According to r2SCAN+rVV10, cubic Ba2SnMnO6 (Fm-3m) (remark: not the ground state) has an E_f of -2.6 eV per atom.
According to r2SCANh, cubic gallium niobate (GaNbO4) (F-43m) (-0.75% uniaxial strain along [110]) has a theoretical bandgap of 6.4 eV.
According to PBEsol, tetragonal CsRbLi2S2 (P4mm) (remark: without LO-TO splitting) has a highest phonon wavenumber at q = 0 (without LO–TO splitting) of 390 cm-1.
At the SevenNet-0 (machine-learned potential) level, orthorhombic Hf2IrSi2 (Immm) shows a cell volume per atom of 17 Å³ per atom.